When orthorhombic strontium indium sulfide (SrIn$_{2}$S$_{4}$) (Cccm) is calculated with r2SCAN+rVV10, the computed bandgap energy is 2.70 eV.

When monoclinic C$_{17}$H$_{13}$NO$_{2}$ (P2$_{1}$) is calculated with HSE06, the computed bandgap energy is 2.76 eV.